DFT results

formula  space group  case  method  remark  result
melt-quenched amorphous InGaZnO4 (quench rate 270 K/ps)  -  In atom (bonded to 6 O; 2.73 Å from the defect) at interstitial H (charge -1; as a hydroxyl; nearest metals In at 2.6 Å, In at 2.7 Å, Ga at 2.8 Å, In at 2.8 Å and In at 3.0 Å)  r²SCAN  such values missed their lab check, which had only other elements; a learned potential made the glass; metals trap two of the electrons, and in HSE06 such forms are almost never as stable as charge +1; includes a lasting rearrangement of the glass  ¹¹⁵In NMR quadrupolar coupling parameter C_Q -396 MHz; electric field gradient asymmetry parameter 0.31
PdSi  Pnma  interstitial Si  r²SCAN + transition-state theory with r²SCAN vibrations  this method missed its lab check on diffusion in compounds; its lowest form is Si on Pd's site plus Pd interstitial  log10 of the defect diffusion coefficient along the c axis in cm²/s at 300 °C -8.4
the gas-phase dissociative electron attachment e⁻ + SnH3(NMe2) → SnH2(NMe2) + H⁻  -  -  ωB97M-V//ωB97X-D3(BJ)  not checked against measurements  0 K thermochemical threshold energy 2.24 eV
La/Mo-codoped HfO2 in the antipolar Pbca phase, 12.5 cation% La and 6.25 cation% Mo  -  stress-free, one quasi-random Hf26La4Mo2O64 cell  LDA  not checked against measurements  smallest pseudocubic lattice constant 5.033 Å; second-longest pseudocubic lattice parameter 5.074 Å; longest edge of the pseudocubic cell 5.236 Å